DFT results

CrFe2Pd2 in I4/mmm, at 3 GPa by r2SCAN (remark: doubtful) → volume 13 Å³/atom
Hg4Se4TeZn in Imm2, #44 by r2SCAN+rVV10 → formation energy -0.3 eV/atom
Al2CuGaLa in I4mm, #107 by HSE06 → density of states within about 0.2 eV of the Fermi level 0.227 states/eV per atom, shear modulus (Hill average) 59.84 GPa, Young's modulus (Hill average) 145.5 GPa, elastic constant C11 160.1 GPa, elastic constant C12 32.59 GPa, elastic constant C13 62.90 GPa
Cd2S3SeZn2 in P1, #1 by r2SCAN → volume 22 Å³/atom
CSi6Sn in Pm, #6 by r2SCAN+SOC → formation energy 0.3 eV/atom
CGeSiSn in R3m, #160 by PET-OMat-S (machine-learned potential) → lowest optical phonon at the zone centre (negative if imaginary) 90.13 cm⁻¹
Al4CuW in P4/mmm, #123 by MGGAC → density of states within about 0.2 eV of the Fermi level 0.412 states/eV per atom
Al2NP in Pmc2_1, #26 by r2SCAN+D3(BJ) → electron effective mass 0.26 m_e
InNaSe2 in R-3m, #166 by PBEsol+D3(BJ) → formation energy -0.8 eV/atom
AlRh2Zn in P4/mmm, #123 by PBEsol → formation energy -0.8 eV/atom
Cu3S2TaTe2 in Cmm2, #35, under an applied pressure of 2 GPa by HSE06 → computed band gap 1.9 eV
Tl2SrPbBr6 in R3 by LDA → volume 36 Å³/atom